Compound & Symmetry & System & Method & Remark & Result \\
\hline
α-quartz SiO2 & P3221 & S on O's site next to interstitial O, charge -1, spin 1/2, about C1 symmetry, nucleus: O with 2 Si at 1.62 Å, 2.77 Å from the atom with the most spin & hybrid DFT (HSE06) & this charge is never the stable one & oxygen-17 hyperfine interaction tensor eigenvalue closest to zero -5.57 MHz; ¹⁷O A-tensor eigenvalue of intermediate magnitude -5.73 MHz; principal component of A(¹⁷O) with the largest absolute value -14.5 MHz; core contribution to the ¹⁷O Fermi contact term 1.98 MHz \\
polar Pca2₁ Hf$_{0.5}$Zr$_{0.5}$O$_{2}$ containing Sr on 6.25% of cation sites together with compensating O-site vacancies on 3.12% of O sites & - & coherently strained (001) film, +2% biaxial, disorder represented by one Hf$_{15}$Zr$_{15}$Sr$_{2}$O$_{62}$ quasirandom cell, single ferroelectric domain, 1-axis long, 3-axis parallel to the fluorite-referenced polarization & r2SCAN+rVV10 & - & clamped-ion piezoelectric coefficient e33 0.50 C/m2; internal-strain part of the piezoelectric stress constant e33 -2.49 C/m2; elastic constant C33 without internal-strain relaxation 396 GPa \\
In at the Cu(111)/C-terminated 3C-SiC(-1-1-1) coincidence interface & - & one impurity atom per 0.72 nm², near-coincidence match of 13:9 surface cells, in-plane rotation 13.9°, misfit accommodated by straining SiC -1.4% and -1.4% & DFT (r2SCAN) & not checked against measurements; an idealized interface, with no sites tried inside the SiC; includes a transfer of charge that parted faces wouldn't have & ΔE$_{seg}$^s, bulk Cu substitutional site → SiC fracture surface (negative if segregation is favored) -1.62 eV \\
m-HfO$_{2}$ & - & barium–titanium complex ($\mathrm{Ba_{Hf}}$–$\mathrm{Ti_{Hf}}$), charge -3, spin 1/2, about C1 symmetry, nucleus: Ti with 6 O at 1.83 to 2.24 Å, part of the defect and with the most spin & DD-PBE0 on HSE06 geometries & - & integrated spin magnetization in the atom's Voronoi volume 0.901 electrons \\
SrTiO$_{3}$ in the perovskite structure with 4 Ba and 4 Zr substituting for Sr and Ti, respectively, per 8 f.u. & - & disorder modeled by one quasirandom supercell at zero stress & DFT (PBEsol) & not checked against measurements & formation energy relative to 0.5 perovskite SrTiO$_{3}$ + 0.5 perovskite BaZrO$_{3}$ 143.9 meV per formula unit \\
bare (0001)-oriented cobalt surface & - & O atom (bonded to C, and to 3 Co of the surface) of intact adsorbed CF3COOH, adsorbed at a surface density of 1.19 × 10¹⁴ per cm² & r2SCAN+rVV10 & - & O–C bond length 1.38 Å; minimum adsorbate–substrate bond length d(O–Co) 1.99 Å; longest O–Co bond length to the surface 2.23 Å; height h above the top non-H atom of the adsorbate-free slab 1.5 Å \\
aqueous-phase scission of the Si-O linkage by H$_{3}$PO$_{4}$ in the Si(CH$_{3}$)(OH)$_{2}$-OSiH$_{3}$ cluster representing a low-κ SiCOH dielectric & - & 2 added explicit waters, c(etchant) = 1 mol/L, along the associative path & ωB97M-V/SMD//B3LYP-D4 & this method missed its lab check & overall free-energy barrier ΔG‡ (25 °C, largest climb from the reactants or any earlier minimum) 79.4 kJ/mol; common logarithm of the transition-state theory (TST) rate per bond per second in 1 molar etchant at 25 °C -1.1; common logarithm of the per-bond second-order rate constant k$_{2}$ in L mol⁻¹ s⁻¹ (Eyring theory, 25 °C, infinite dilution) -1.1 \\
the aqueous cleavage of the Ta-O bond of TaO(OH)2-OTaO(OH)2 (a cluster model of Ta2O5) by HO2⁻ (keeping its O-O bond) & - & 3 further explicit waters, etchant at 1 mol/L, a path on which the metal first binds the new group & ωB97M-V/SMD//B3LYP-D4 & this method missed its lab check; no saddle was found, so a constrained structure stands in for it; includes the metal's uptake of water; the metal may hold too few waters; forms with a further bridge, which can be much lower, were left out & G(TS5, Ta–O cleavage) − G(separated reactants) at 25 °C -106.8 kJ/mol \\